Calculated properties

formula; space group; theory; electronic density of states near the Fermi level (within about 0.4 eV) [states/eV per atom]
orthorhombic InGa2Sb3; #20; DFT (r2SCAN); 0.409